Computed values

full-Heusler PbPd2Sc, (110) slab, film thickness 7.0 Å by HSE06 => DOS within ~0.2 eV of EF 0.377 states/eV per atom
AuTi4C2Sb (space group P-6m2, hexagonal) by r²SCAN => DOS within ~0.2 eV of EF 0.578 states/eV per atom